compound; symmetry; functional; remark; result
MgNiGeO₄; No. 74; a study of an altermagnet's splitting in HSE06 (with r²SCAN's k-mesh correction); from a coarse k-mesh; average altermagnetic splitting ⟨ΔE⟩ from HSE06 0.067 eV
Cs2AgCuO4; Amm2; r²SCAN+rVV10; -; bulk modulus B_0 34 GPa
Na₃AgC₄; No. 166; r2SCAN; -; "density ρ 2.50 g cm⁻³; decomposition energy (negative if stable) 313 meV per atom; crystal binding energy relative to isolated atoms 4.27 eV/atom"
Zr₂Ir₆B; No. 225; r2SCAN; -; "density ρ 17.01 g cm⁻³; decomposition energy (negative if stable) -131 meV per atom; crystal binding energy relative to isolated atoms 7.59 eV/atom; density of states at the Fermi level 0.36 per eV per atom"
C14 MoBe₂; No. 194; r2SCAN; -; "G-modulus 163 GPa; elastic modulus 387 GPa"
BaAg₂GaS₄; No. 121; r²SCAN+rVV10; -; "density ρ 5.08 g cm⁻³; decomposition energy (negative if stable) 6 meV per atom; crystal binding energy relative to isolated atoms 3.97 eV/atom; density of states at the Fermi level 0.44 per eV per atom"
Li₂FeSiO₄; No. 31; r²SCAN+U; -; net spin moment 0.00 Bohr magnetons per atom
CaTeO4; Pbcn; r2SCAN; -; ΔE_f -1.96 eV/atom
Zr₅Ir₃; No. 193; r2SCAN; -; net spin moment 0.00 Bohr magnetons per atom
LiCu₃O₃; No. 129; r2SCAN; -; average volume per atom 9.9 Å^3/atom
Ba₃In₂S₅Cl₂; No. 139; r²SCAN+rVV10; -; ΔE_f -1.82 eV/atom
NiSiF₆; No. 148; r²SCAN+U; -; computed direct gap E_g^dir 5.24 eV